Simulation summary

1. monoclinic Sn$_2$Si$_7$C$_3$ (Cm): r2SCAN meta-GGA mean distance from Sn to its 3 nearest neighbours 2.334 Å
2. monoclinic SnGe$_7$Se$_8$ (Cm): r2SCAN+rVV10 mean distance from Sn to its 3 nearest neighbours 2.762 Å, mean distance from Ge to its 3 nearest neighbours 2.564 Å
3. Cs2SrSnGeSe4 (Cm): r2SCAN meta-GGA mean distance from Sn to its 3 nearest neighbours 2.752 Å, mean distance from Ge to its 3 nearest neighbours 2.595 Å